Calculated properties

At the AM05 level, Mg2ZrPbO6 [R3] shows a V/N of 12.0 A^3/atom.